Calculations on CHCHCHCCH adsorbed on Cu(111) with r2SCAN+rVV10//rev-vdW-DF2 (remark: the same calculation in rev-vdW-DF2 missed its lab check) yield a formation energy relative to CH4(g) and H2(g) of 7.67 eV.

Calculations on the ligand transfer F* + SiCl3(CH3) → Cl* + SiFCl2(CH3), which hands Cl to a top Hf atom (originally bonded to 5 F and 3 O) on fluorinated (-111) surface of monoclinic HfO2 with 18.3 F atoms per nm² (surface unit cell of 1.31 nm²) with r2SCAN+rVV10 (remark: the starting site has a lower form; the surface is metastable, as it has a lower form) yield a ZPE correction to the activation energy from the adsorbed state of 0.01 eV, a zero-point vibrational energy correction to the TS energy, with separated reactants as the zero of energy of 0.03 eV and a ZPE contribution to the adsorption energy of the unreacted adsorbed state of 0.02 eV.

Calculations on a silicon-for-aluminum substitution (Si(Al)) in theta-CuAl2 with r2SCAN (remark: not checked against measurements) yield a defect relaxation volume of -1.7 Å3, a biaxial strain coefficient of the formation energy, (001) plane, tensile strain positive of 50 meV/% and a slope of defect formation energy vs. axial tensile strain, uniaxial stress in the [100] direction of 16 meV/%.

Calculations on the aqueous cleavage of the Si-O bond of Si(OH)2-O in the ring Si(OH)2O(Si(OH)2O)2 (a cluster model of strained SiO2) by OH⁻ (1 M etchant, 3 more waters treated explicitly, associative channel) with r2SCAN-D4/SMD//B3LYP-D4 (remark: this method missed its lab check) yield a free energy of the pre-reaction complex with respect to the isolated reactants at 25 °C of -44.9 kJ/mol, a Gibbs free energy of the first transition state (Si-O bond formation and 2 H transfers) relative to the separated reactants at 25 °C of 5.4 kJ/mol, a ΔG(INT) vs. separated reactants (adduct, 25 °C) of -18.9 kJ/mol, a free energy of the second transition state (Si–O bond breaking) relative to the isolated reactants at 25 °C of 6.5 kJ/mol and a G_rel of the product complex (25 °C, reference: infinitely separated reactants) of -39.1 kJ/mol.